First-principles data

We ran HISS on an O vacancy near the interface of amorphous Al2O3 on bixbyite In2O3(001) (0.1 Å into the amorphous Al2O3 from interface 1, at a site bonded to 2 Al + 2 In) (remark: one site in one model; shallow levels aren't counted; a nearby site is lower; a lower state of another sort isn't counted; includes a wider rearrangement of the stack; a lower structure may be missing) and found that its q_stable (E_F = E_VBM of bixbyite In₂O₃) is 2 e and its equilibrium charge state (E_F at the CBM of bixbyite-type In₂O₃) is 0.00 e.